Calculated properties

DFT-HSE06 predicts that N4 Ru1 Ti2 W1 (P-6m2) has a computed VBM–CBM gap of 0.00 eV.

DFT-r2SCAN gives NbIr2Al3 (P4/mmm) (on the lattice of NbNi2Al3) an elastic stiffness c33 of 378.6 GPa, an elastic stiffness c44 of 186.7 GPa, a Poisson's ratio (Voigt–Reuss–Hill average) of 0.280, a longitudinal sound velocity vl (polycrystalline) of 6.525 km/s, a transverse elastic wave velocity in the polycrystal of 3.606 km/s and a θD from the mean sound velocity of 505.0 K.

SCAN predicts that Ga1 In1 Li2 S4 (I-42m) (remark: doubtful) has an orientationally averaged effective hole mass (harmonic average) of 0.670 m_0.

DFT-HSE06 predicts that In2 N2 O1 S1 Zn2 (Pm) has an electron effective mass of 0.13 m_0.